Calculated properties

* NbTi2Mo5 in I4/mmm, tetragonal: r²SCAN density of states within about 0.2 eV of the Fermi level 1.045 states/eV per atom
* VNb2CN2 in I4/mmm, on the lattice of TiNb2CN2: r²SCAN-L density of states within about 0.2 eV of the Fermi level 0.555 states/eV per atom
* Cu2HfP2 in P-3m1, trigonal: optB88-vdW density of states within about 0.2 eV of the Fermi level 0.124 states/eV per atom
* ordered W0.5Mo0.5Pt2 in P4/mmm, tetragonal, uniaxial strain ε = +1.6% along [001]: DFT-LDA density of states within about 0.2 eV of the Fermi level 0.662 states/eV per atom, uniaxial stress, positive in tension 5.335 GPa
* PtNi5 in P-6m2, hexagonal, -0.75% biaxial strain parallel to (0001): PBEsol+SOC density of states within about 0.2 eV of the Fermi level 2.020 states/eV per atom, largest spin moment on one atom 0.680 μB, largest orbital moment on one atom, in size 0.062 μB
* LuHBr in R-3m, rhombohedral, lattice parameters set to LuHCl values: r²SCAN density of states within about 0.2 eV of the Fermi level 0.117 states/eV per atom
* Nb3Ti3Ge2Si in P-62m: r²SCAN density of states within about 0.2 eV of the Fermi level 0.712 states/eV per atom
* C49 TiSi2 in Cmcm, +2% biaxial strain in the (100) plane: DFT-LDA density of states within about 0.2 eV of the Fermi level 0.261 states/eV per atom, energy relative to the unstrained cell 9.450 meV/atom, mean in-plane stress, positive in tension 5.425 GPa